When Ca2Pt2In (C2/c, no. 15) (r2SCAN-relaxed structure, b < c < a) is calculated with r2SCAN+SOC + Boltzmann transport with a constant relaxation time (remark: the same calculation in r2SCAN missed its lab check on Hall coefficients for a constant mean free path; the mean Hall coefficient's sign depends on the scattering that is assumed), the ordinary Hall coefficient R_0 in the weak-field limit at 295 K, averaged over directions (negative for electron-like carriers) is -8.70 ×10⁻¹⁰ m³/C.

We ran HSE06 + Boltzmann transport with a constant mean free path on delafossite CoPdO2 (R-3m, no. 166) (r²SCAN geometry) (remark: the same calculation in r2SCAN missed its lab check; the mean Hall coefficient's sign depends on the scattering that is assumed; so anisotropic that a polycrystal's value can lie far from the mean; numerically unsure, as it hardly conducts in one direction) and found that its low-field ordinary Hall constant at 295 K for a field applied along the a direction (positive if hole-like) is -1.39 ×10⁻¹⁰ m³/C, its ordinary Hall coefficient R_0 in the low-field limit (T = 295 K, H ∥ c, negative for electrons) is -2.49 ×10⁻¹⁰ m³/C and its ordinary Hall coefficient R_0 in the weak-field limit at 295 K, averaged over directions (negative for electron-like carriers) is -1.75 ×10⁻¹⁰ m³/C.